Calculated properties

(112̄0)-oriented ordered NiSe₀.₅S₀.₅ surface (P6̄m2, no. 187), 3.6 Å film
functional: RPBE
workfunction: 4.63 eV

(101)-oriented L10 NiFe surface (P4/mmm, no. 123), 10.1 Å film
functional: DFT (PBE)
workfunction: 4.75 eV

V2HfTa2C5 (Immm), (010) surface, 4.4 Å film
functional: r2SCAN meta-GGA
workfunction: 3.25 eV

Li3Ag2 (P4/mmm), (110) surface, 4.5 Å film
functional: r2SCAN meta-GGA
workfunction: 3.26 eV

(110)-oriented fcc Al surface, 9.9 Å film
functional: DFT (PBEsol)
workfunction: 4.01 eV
observed: work function 4.28 eV (fcc, (110) face)

(101̄0)-oriented Ti₂Ga surface (P6₃/mmc, no. 194), 7.8 Å film
functional: DFT (PBEsol)
workfunction: 3.93 eV

(010)-oriented IrCu₅Al₄ surface (C2/m, no. 12), 4.0 Å film
functional: DFT (PBEsol)
workfunction: 4.55 eV

Ag₂NiSn, (100) thin film, about 9 Å thick (on the ordered crystal's own axes)
functional: DFT (PBE)
workfunction: 4.47 eV

PtNiSi (F-43m), (110) surface, 9.7 Å film
functional: DFT-LDA
workfunction: 5.20 eV

(101̄0)-oriented AuCuSb₂ surface (P3̄m1, no. 164), 11.1 Å film
functional: DFT (PBEsol)
workfunction: 4.44 eV

(112̄0)-oriented MoSi₃C₄ surface (P3m1, no. 156), 7.7 Å film
functional: r²SCAN+rVV10
workfunction: 4.88 eV

(010)-oriented Ru₂Pt surface (Immm, no. 71), 5.7 Å film
functional: LDA+SOC
workfunction: 5.28 eV

NbWSe₄ (Cm, no. 8), nanosheet, 3 layers
functional: rev-vdW-DF2
workfunction: 5.60 eV

(001)-oriented fcc Ag surface, 8.0 Å film
functional: DFT (PBE)
workfunction: 3.92 eV
observed: work function 4.64 eV (fcc, single crystal, (001) face)

MnBi, (101̄0) thin film, about 11 Å thick, with P for the outermost Bi
functional: DFT (PBEsol)
workfunction: 4.65 eV

AgCoNiAl3 (P3m1), (11-20) surface, 6.3 Å film
functional: DFT (PBE)
workfunction: 4.68 eV